{"compound": "CuHgISe", "space_group": "Pna21", "method": "r2SCAN+rVV10", "net magnetization [μB/atom]": 0.0}
{"compound": "L12 Tl3Yb", "method": "r2SCAN meta-GGA", "net magnetization [μB/atom]": 0.0}
{"compound": "huanzalaite (MgO4W)", "method": "r2SCAN meta-GGA", "net magnetization [μB/atom]": 0.0}
{"compound": "Mo3S3Tl", "space_group": "P63/m", "method": "r2SCAN+rVV10", "net magnetization [μB/atom]": 0.0}
{"compound": "starovaite (Cu5KO13V3)", "method": "r2SCAN+U", "net magnetization [μB/atom]": 0.0}
{"compound": "AuTe3Y4", "space_group": "Cmmm", "method": "r2SCAN+rVV10", "net magnetization [μB/atom]": 0.0}
{"compound": "O2SbZr2", "space_group": "I4/mmm", "method": "r2SCAN meta-GGA", "net magnetization [μB/atom]": 0.0}
{"compound": "Bi2S5Sn2", "space_group": "P-3m1", "method": "rev-vdW-DF2", "net magnetization [μB/atom]": 0.0}
{"compound": "CaLu2O4", "space_group": "Fd-3m", "method": "HSE06 hybrid DFT", "net magnetization [μB/atom]": 0.0}
{"compound": "Ga4Ge4La3", "space_group": "P2/m", "method": "r2SCAN meta-GGA", "net magnetization [μB/atom]": 0.0}
{"compound": "YGa4", "space_group": "Imma", "method": "r2SCAN meta-GGA", "net magnetization [μB/atom]": 0.0}
{"compound": "Al2Hf6Pt", "space_group": "P-62m", "method": "r2SCAN meta-GGA", "net magnetization [μB/atom]": 0.0}
{"compound": "Er4Ga6Pd7", "space_group": "Im-3m", "method": "r2SCAN meta-GGA", "remark": "4f moments left out", "net magnetization [μB/atom]": 0.0}
{"compound": "Cu7Zn16Zr6", "space_group": "Fm-3m", "method": "r2SCAN meta-GGA", "net magnetization [μB/atom]": 0.0}
{"compound": "rhombohedral Ca3SiO5", "space_group": "R3m", "method": "r2SCAN meta-GGA", "net magnetization [μB/atom]": 0.0}
{"compound": "B4TaV", "space_group": "P6/mmm", "method": "r2SCAN meta-GGA", "net magnetization [μB/atom]": 0.0}
{"compound": "GdSi3Zn", "space_group": "Cmmm", "method": "r2SCAN+rVV10", "net magnetization [μB/atom]": 0.0}
{"compound": "Fe5Ga3Ge2", "space_group": "Cmcm", "method": "r2SCAN meta-GGA", "net magnetization [μB/atom]": 0.0}
{"compound": "HgSSn", "space_group": "Cmme", "method": "r2SCAN+rVV10", "net magnetization [μB/atom]": 0.0}
{"compound": "Dy2ZrS5", "space_group": "Pnma", "method": "r2SCAN meta-GGA", "remark": "4f moments left out", "net magnetization [μB/atom]": 0.0}
{"compound": "PdAu3", "space_group": "I4/mmm", "method": "r2SCAN meta-GGA", "net magnetization [μB/atom]": 0.0}
{"compound": "Sb4Se3Te3", "space_group": "R3m", "method": "r2SCAN+D4", "net magnetization [μB/atom]": 0.0}
{"compound": "BePSbSi", "space_group": "Cc", "method": "r2SCAN meta-GGA", "net magnetization [μB/atom]": 0.0}
{"compound": "Ag3Ba2Bi4Li", "space_group": "P-4m2", "method": "DFT (PBEsol)", "net magnetization [μB/atom]": 0.0}